Computed values

PBEsol run on O at the Cu(111)/B1-TaN(111) CSL interface (Ta termination), one solute atom per 0.72 nm², with TaN strained -2.3% and -2.3% to fit a 13:9 surface-cell match at 13.9° rotation (remark: not checked against measurements; an idealized interface, with no sites tried inside the TaN; the partner has distorted) finished: E_seg at the most stable segregation site, relative to an interstitial site in bulk Cu (negative if bound) = -2.92 eV
HISS run on interstitial O in amorphous InGaZnO4, at a site where it rests at charge 0 as a peroxide ion, with O bonded to Ga at 1.99 Å, Zn at 2.06 Å, In at 2.30 Å, and O bonded to Zn at 1.99 Å, Zn at 2.20 Å, Fermi level at the conduction band minimum, against ½O2 (remark: a learned potential made the glass; not checked against measurements, and a related check on crystals missed; one site in one model) finished: formation energy of the defect in the 0 charge state = 0.96 eV, formation energy of the defect in the -2 charge state = -2.53 eV
r2SCAN run on cubic zirconium nitride, V(N)-S(N) associate, at the lowest point of the migration energy curve (remark: a rival form or path lies close; not checked against measurements) finished: V_rel = 11.5 Å³
r²SCAN on r²SCAN+rVV10 geometries run on pristine monoclinic ZrO2(-111), surface O atom (bonded to 2 Zr; level with the surface's top heavy atom; one of 3 alike) finished: O Bader charge (ground state) = -1.20 e, Bader charge on core-ionised O, counting the hole's positive charge = -0.74 e
DD-r²SCAN run on 3C-silicon carbide, Cl(C), ground-state structure at each charge state q (remark: not checked against measurements) finished: one third of the trace of the isotropic elastic dipole tensor, Tr(P)/3, in the +2 charge state with the Fermi energy at the valence-band edge (positive if the defect expands the lattice) = 15.5 eV
rev-vdW-DF2 run on reaction Mo(cyclo[CCHCHCHCH])(Cp)* → Mo(Cp)* + cyclo[CCHCHCHCH]* on Mo(111) (remark: this method puts whole depositions too far uphill) finished: reaction energy relative to isolated adsorbed species, without coadsorbate interactions = -0.47 eV
RPBE on rescaled r²SCAN geometries run on scandium trialuminide (Al3Sc) (Pm-3m), isolated 0.61 nm thick (100) slab, ordered array of 6 hydrogen adatoms per nm² on the upper face of 3 atomic layers ending in aluminum on both sides finished: DOS at E_F per conductor atom = 0.520 states/(eV atom)
r²SCAN+rVV10 run on AlN (wurtzite), Be content 16.7% and Ge content 16.7% of cation sites, zero stress, one Al32Be8Ge8N48 special quasirandom structure (SQS) (remark: this method missed its lab check) finished: ε_∞ perpendicular to c = 4.48, high-frequency relative permittivity ε_∞ along c = 4.68
transition-state theory on optB88-vdW//r²SCAN+rVV10 run on 2×1-reconstructed Si(100) with both atoms of each dimer terminated by one H apiece, reaction Ru(chd)(CO)3 → Ru(chd)(CO)2* + CO (Ru(chd)(CO)3 = tricarbonyl(1,3-cyclohexadiene)ruthenium), 1.18 nm² supercell, gas pressure 10 Pa (remark: not checked against measurements) finished: log10 of the rate coefficient for desorption of the gaseous product in s⁻¹ at 250 °C = 12.5
harmonic transition-state theory on rev-vdW-DF2 run on reaction chain-C6* → CCCC* + C2* on Si-terminated tetragonal WSi2(112), chain-C6: a chain of bare carbon atoms (remark: this method missed its lab check on barriers) finished: log₁₀ of the forward rate constant k_f (s⁻¹) at 200 °C = -10.3, log₁₀ of the forward rate constant k_f (s⁻¹) at 300 °C = -6.0, log₁₀ of the forward rate constant k_f (s⁻¹) at 400 °C = -2.9, log10 of the reverse rate constant in s⁻¹ at 300 °C, per site at unit coverages = 4.5
rev-vdW-DF2//r²SCAN+rVV10 run on amorphous HfO2 with 6.7 OH/nm², reaction O-H* + Hf(OtBu)4 → O-Hf(OtBu)3* + tBuOH (Hf(OtBu)4 = tetrakis(tert-butoxo)hafnium) at a full inhibitor layer of butylphosphonic acid (bound by BuPO3H2 + OH* → PC4H10O3* + H2O; 3.3 per nm²), 1.19 nm² surface unit cell (remark: not checked against measurements; crowded by its periodic images; from a constrained structure, not a true saddle; one patch of a glass that a learned potential made; other bonds change too) finished: ΔE‡ (from the adsorbed state) = 7.36 eV
r2SCAN run on 4H-SiC (P63mc) with Sb on 2.08% of the Si sites (1.0×10²¹ cm⁻³), periodic array of neutral dopants, site beside 4 C (hexagonal), at the undoped r2SCAN lattice, site symmetry 3m, no spin-orbit coupling (remark: the same calculation in HSE06 missed its lab check; another form is close in energy, and other methods may prefer it) finished: optical effective mass for the same electron doping modeled by a rigid Fermi-level shift in the undoped host = 0.430 m0, unscreened intraband plasma energy ħω_p of the dopant-free host with the Fermi level rigidly shifted to the same electron density = 1.80 eV